Formula & System & Theory & Remark & Computed centre of the second-lowest majority-spin Mo d defect level in the gap relative to the valence-band edge [eV] & Computed bottom of the second-lowest majority-spin Mo d level in the gap (above the valence band edge) [eV] & Computed top of the second-lowest majority-spin Mo d level in the gap (above the valence band edge) [eV] & Filling of the second-lowest spin-majority Mo d state in the bandgap [%] & Share on Mo of the second-lowest majority-spin Mo d level in the gap [%] \\
\hline
rutile GeO2 (P42/mnm) with Mo on 6.25% of the Ge sites (2.2×10²¹ cm⁻³) & periodic array of neutral dopants, at the undoped r2SCAN lattice, no spin-orbit coupling & HSE06 on r²SCAN geometries & not checked against measurements & 1.99 & 1.97 & 2.01 & 100 & 68 \\